Simulation summary

Crystal; Symmetry; System; Method; Remark; Result
Au2Ag6Bi; Immm; +2.25% shear strain between [100] and [001]; r2SCAN meta-GGA; doubtful; mean density of states in a window of roughly ±0.2 eV centred on EF 0.245 states/eV per atom
BaCuGe2; R-3m; -; BLYP; -; "mean density of states in a window of roughly ±0.2 eV centred on EF 0.421 states/eV per atom; avg. Fermi velocity vF 6.046 10⁵ m/s"
Ag3 Ga1 Sr1; I4mm; with the lattice vectors of SrZn3Ga; GAM; -; mean density of states in a window of roughly ±0.2 eV centred on EF 0.455 states/eV per atom
Zr3AlN; Cmcm; +3% uniaxial strain along [010], other dimensions held; DFT (PBEsol); -; "mean density of states in a window of roughly ±0.2 eV centred on EF 0.639 states/eV per atom; strain energy per atom 9.292 meV per atom; σ (uniaxial, tension positive) 5.709 GPa"
Cr1 Ge1 V6; Pm-3; +2.4% uniaxial deformation along [001]; DFT (PBEsol); -; "mean density of states in a window of roughly ±0.2 eV centred on EF 0.868 states/eV per atom; strain energy per atom 6.216 meV per atom; σ (uniaxial, tension positive) 6.442 GPa"
Al1 Ga1 N2 Sn6; Amm2; -; MS1; doubtful; mean density of states in a window of roughly ±0.2 eV centred on EF 0.373 states/eV per atom
Zr6In2N; P4/mmm; +0.5% uniaxial strain along [110]; r2SCAN meta-GGA; -; "mean density of states in a window of roughly ±0.2 eV centred on EF 0.932 states/eV per atom; strain energy per atom 0.139 meV per atom; σ (uniaxial, tension positive) 0.549 GPa"
As3 Ba1; C2/m; uniaxial strain ∥ [001]: +2%, transverse dimensions constant; r2SCAN meta-GGA; -; "mean density of states in a window of roughly ±0.2 eV centred on EF 0.057 states/eV per atom; strain energy per atom 1.922 meV per atom; σ (uniaxial, tension positive) 1.150 GPa"